DFT results

HNMe2 adsorbed on amorphous SiO2 with 4.1 OH per nm², coverage 0.69 per nm², reacted: C2H8N (with H from the surface, unbound) | rev-vdW-DF2//r2SCAN+rVV10 (remark: the same calculation in r2SCAN+rVV10 missed its lab check; one small patch, and a learned potential made the glass; the surface is metastable, as it has a lower form; other products may be lower) | energy change on reactive adsorption of the gas-phase molecule (negative if exothermic) -1.09 eV